Task: estimate the PBE result for a Se-on-As substitution (SeAs) in pyrite-type palladium diarsenide (sublattice concentration 1/16).
Answer: density of states within about 0.4 eV of the Fermi level 0.291 states/eV per atom

Q: What does PBEsol+D3 give for a freestanding sheet of tetragonal barium tin tetrafluoride (2-layer)?
A: The ionization potential is 5.5 eV.

Q: What does LDA give for the (110) surface of rock-salt ScN (Fm-3m) (9.6 Å film)?
A: The electron affinity is 3.4 eV.

Q: What does PBE give for the (010) surface plane of β-tungsten diphosphide (22.3-Å-thick slab)?
A: The surface energy is 1.4 J/m2.